First-principles data

SiF₃CH₃(ads) on NiSi₂(111) with Si termination | detailed balance with unit sticking on optB88-vdW//rev-vdW-DF2 (remark: the same calculation in rev-vdW-DF2 missed its lab check on binding energies) | log10 of the desorption rate constant in s⁻¹ at 200 °C 12.2 | log10 of the desorption rate constant in s⁻¹ at 300 °C 12.6 | log10 of the desorption rate constant in s⁻¹ at 400 °C 12.9
adsorbed CuCl on Al-terminated θ-CuAl₂(001) | detailed balance with unit sticking on r²SCAN+rVV10//rev-vdW-DF2 (remark: the same calculation in rev-vdW-DF2 missed its lab check on binding energies; some starts fell apart, so it may be short-lived) | log10 of the desorption rate constant in s⁻¹ at 200 °C -22.2 | log10 of the desorption rate constant in s⁻¹ at 300 °C -15.5 | log10 of the desorption rate constant in s⁻¹ at 400 °C -10.9
TaF4 adsorbed on Al-terminated Al3Ta(110) | detailed balance with unit sticking on RPBE//rev-vdW-DF2 (remark: the same calculation in rev-vdW-DF2 missed its lab check on binding energies) | log10 of the desorption rate constant in s⁻¹ at 200 °C -1.7 | log10 of the desorption rate constant in s⁻¹ at 300 °C 1.7 | log10 of the desorption rate constant in s⁻¹ at 400 °C 4.0
HN(CH3)2 adsorbed on Si-terminated ZrSi2(021) (axes c < a < b) | detailed balance with unit sticking on r²SCAN+rVV10//rev-vdW-DF2 (remark: the same calculation in rev-vdW-DF2 missed its lab check on binding energies) | log10 of the desorption rate constant in s⁻¹ at 200 °C 5.2 | log10 of the desorption rate constant in s⁻¹ at 300 °C 7.2 | log10 of the desorption rate constant in s⁻¹ at 400 °C 8.6
SiBr₃I(ads) on NbSi₂(101̄2) with Si termination | detailed balance with unit sticking on rev-vdW-DF2 (remark: this method missed its lab check on binding energies) | log10 of the desorption rate constant in s⁻¹ at 200 °C 10.4 | log10 of the desorption rate constant in s⁻¹ at 300 °C 11.4 | log10 of the desorption rate constant in s⁻¹ at 400 °C 12.2
MoCl₅/Mo(110) | detailed balance with unit sticking on RPBE//rev-vdW-DF2 (remark: the same calculation in rev-vdW-DF2 missed its lab check on binding energies; some starts fell apart, so it may be short-lived) | log10 of the desorption rate constant in s⁻¹ at 200 °C -24.6 | log10 of the desorption rate constant in s⁻¹ at 300 °C -17.2 | log10 of the desorption rate constant in s⁻¹ at 400 °C -12.0
Si₂H₆ adsorbed on the (110) facet of tetragonal-phase MoSi₂ terminated by molybdenum and silicon | detailed balance with unit sticking on RPBE//rev-vdW-DF2 (remark: the same calculation in rev-vdW-DF2 missed its lab check on binding energies; an adsorbate has partly split) | log10 of the desorption rate constant in s⁻¹ at 200 °C 5.2 | log10 of the desorption rate constant in s⁻¹ at 300 °C 7.3 | log10 of the desorption rate constant in s⁻¹ at 400 °C 8.7
Al(CH3CH(CH2)CH3)2Cl adsorbed on Al-terminated γ-TiAl(110) | detailed balance with unit sticking on optB88-vdW//rev-vdW-DF2 (remark: the same calculation in rev-vdW-DF2 missed its lab check on binding energies; some starts fell apart, so it may be short-lived) | log10 of the desorption rate constant in s⁻¹ at 200 °C 2.7 | log10 of the desorption rate constant in s⁻¹ at 300 °C 5.5 | log10 of the desorption rate constant in s⁻¹ at 400 °C 7.5
SiH2F2 adsorbed on Ni-terminated δ-Ni2Si(100) (axes b < a < c) | detailed balance with unit sticking on optB88-vdW//rev-vdW-DF2 (remark: the same calculation in rev-vdW-DF2 missed its lab check on binding energies) | log10 of the desorption rate constant in s⁻¹ at 200 °C -0.4 | log10 of the desorption rate constant in s⁻¹ at 300 °C 2.6 | log10 of the desorption rate constant in s⁻¹ at 400 °C 4.6
SiCl2I2 adsorbed on Si-terminated Mo3Si(110) | detailed balance with unit sticking on r²SCAN+rVV10//rev-vdW-DF2 (remark: the same calculation in rev-vdW-DF2 missed its lab check on binding energies) | log10 of the desorption rate constant in s⁻¹ at 200 °C -3.7 | log10 of the desorption rate constant in s⁻¹ at 300 °C -0.1 | log10 of the desorption rate constant in s⁻¹ at 400 °C 2.5
O₂ on Si/Ti-terminated Ti₅Si₃(0001) | detailed balance with unit sticking on r²SCAN+rVV10//rev-vdW-DF2 (remark: the same calculation in rev-vdW-DF2 missed its lab check on binding energies; run without spin, with rev-vdW-DF2's change with spin added; the program warned about an electronic state; some starts fell apart, so it may be short-lived) | log10 of the desorption rate constant in s⁻¹ at 200 °C -7.0 | log10 of the desorption rate constant in s⁻¹ at 300 °C -2.9 | log10 of the desorption rate constant in s⁻¹ at 400 °C -0.1
RhCl₃/Rh(111) | detailed balance with unit sticking on rev-vdW-DF2 (remark: this method missed its lab check on binding energies; some starts fell apart, so it may be short-lived) | log10 of the desorption rate constant in s⁻¹ at 200 °C -34.0 | log10 of the desorption rate constant in s⁻¹ at 300 °C -25.0 | log10 of the desorption rate constant in s⁻¹ at 400 °C -18.8
CH₃NC(CH₃)NCH₂/Ru(0001) | detailed balance with unit sticking on RPBE//rev-vdW-DF2 (remark: the same calculation in rev-vdW-DF2 missed its lab check on binding energies) | log10 of the desorption rate constant in s⁻¹ at 200 °C 1.0 | log10 of the desorption rate constant in s⁻¹ at 300 °C 4.1 | log10 of the desorption rate constant in s⁻¹ at 400 °C 6.3
SiCl₃N(CH₃)₂ on Si-terminated C54-TiSi₂(111) | detailed balance with unit sticking on optB88-vdW//rev-vdW-DF2 (remark: the same calculation in rev-vdW-DF2 missed its lab check on binding energies) | log10 of the desorption rate constant in s⁻¹ at 200 °C 9.8 | log10 of the desorption rate constant in s⁻¹ at 300 °C 11.1 | log10 of the desorption rate constant in s⁻¹ at 400 °C 12.0
CH3 adsorbed on Al-terminated RuAl(100) | detailed balance with unit sticking on r²SCAN+rVV10//rev-vdW-DF2 (remark: the same calculation in rev-vdW-DF2 missed its lab check on binding energies) | log10 of the desorption rate constant in s⁻¹ at 200 °C -5.9 | log10 of the desorption rate constant in s⁻¹ at 300 °C -2.2 | log10 of the desorption rate constant in s⁻¹ at 400 °C 0.3
H₂ on Al/Co-terminated CoAl(110) | detailed balance with unit sticking on optB88-vdW//rev-vdW-DF2 (remark: the same calculation in rev-vdW-DF2 missed its lab check on binding energies; some starts fell apart, so it may be short-lived) | log10 of the desorption rate constant in s⁻¹ at 200 °C 11.5 | log10 of the desorption rate constant in s⁻¹ at 300 °C 11.4 | log10 of the desorption rate constant in s⁻¹ at 400 °C 11.3
HMe-amd adsorbed on Co/Si-terminated CoSi(100), HMe-amd: N,N'-dimethylacetamidine | detailed balance with unit sticking on rev-vdW-DF2 (remark: this method missed its lab check on binding energies) | log10 of the desorption rate constant in s⁻¹ at 200 °C -0.1 | log10 of the desorption rate constant in s⁻¹ at 300 °C 3.3 | log10 of the desorption rate constant in s⁻¹ at 400 °C 5.7
Co(CO)4 adsorbed on Co(0001) | detailed balance with unit sticking on optB88-vdW//rev-vdW-DF2 (remark: the same calculation in rev-vdW-DF2 missed its lab check on binding energies; a ligand is bound by another atom than usual) | log10 of the desorption rate constant in s⁻¹ at 200 °C -16.0 | log10 of the desorption rate constant in s⁻¹ at 300 °C -9.7 | log10 of the desorption rate constant in s⁻¹ at 400 °C -5.3
ZnCl2 adsorbed on Ir(111) | detailed balance with unit sticking on rev-vdW-DF2 (remark: this method missed its lab check on binding energies) | log10 of the desorption rate constant in s⁻¹ at 200 °C -2.3 | log10 of the desorption rate constant in s⁻¹ at 300 °C 0.8 | log10 of the desorption rate constant in s⁻¹ at 400 °C 2.9
cyclo[CH(SiCl3)CHCHCHCH] adsorbed on Ru/Si-terminated CsCl-type RuSi(110) | detailed balance with unit sticking on optB88-vdW//rev-vdW-DF2 (remark: the same calculation in rev-vdW-DF2 missed its lab check on binding energies) | log10 of the desorption rate constant in s⁻¹ at 200 °C 5.3 | log10 of the desorption rate constant in s⁻¹ at 300 °C 7.7 | log10 of the desorption rate constant in s⁻¹ at 400 °C 9.3
Al(dmap)(CH3)2 adsorbed on Cu(111), dmap: 1-dimethylamino-2-propoxide | detailed balance with unit sticking on rev-vdW-DF2 (remark: this method missed its lab check on binding energies) | log10 of the desorption rate constant in s⁻¹ at 200 °C 8.3 | log10 of the desorption rate constant in s⁻¹ at 300 °C 9.9 | log10 of the desorption rate constant in s⁻¹ at 400 °C 11.0
SiH₂Cl₂–NiSi(010) adsorption system (nickel/silicon surface termination, Miller indices in the b < a < c setting) | detailed balance with unit sticking on r²SCAN+rVV10//rev-vdW-DF2 (remark: the same calculation in rev-vdW-DF2 missed its lab check on binding energies) | log10 of the desorption rate constant in s⁻¹ at 200 °C 5.1 | log10 of the desorption rate constant in s⁻¹ at 300 °C 7.1 | log10 of the desorption rate constant in s⁻¹ at 400 °C 8.5
SiH₂Cl₂(ads) on HfSi(210) (Si-term., b < c < a) | detailed balance with unit sticking on rev-vdW-DF2 (remark: this method missed its lab check on binding energies) | log10 of the desorption rate constant in s⁻¹ at 200 °C -1.2 | log10 of the desorption rate constant in s⁻¹ at 300 °C 1.9 | log10 of the desorption rate constant in s⁻¹ at 400 °C 4.0
AlCl3 adsorbed on Al/Sc-terminated Al3Sc(111) | detailed balance with unit sticking on rev-vdW-DF2 (remark: this method missed its lab check on binding energies) | log10 of the desorption rate constant in s⁻¹ at 200 °C -2.6 | log10 of the desorption rate constant in s⁻¹ at 300 °C 0.6 | log10 of the desorption rate constant in s⁻¹ at 400 °C 2.8